Compound; Space group; Case; Functional; Mean density of states in a window of roughly ±0.4 eV centred on EF [states/eV per atom]; Degree of spin polarisation around EF [%]; M_tot per cell [μB]; Largest local magnetic moment (spin contribution) [μB]
HfRh2Co; P4/mmm; Rh_Hf^{0}, 32-atom supercell; r²SCAN; 0.658; -35.12; 21.83; 2.159